Computed values

DFT (r2SCAN) predicts that Fe3GaC in Pm-3m (spins ferromagnetic) (remark: doubtful) has an enthalpy of formation of 0.08 eV/atom.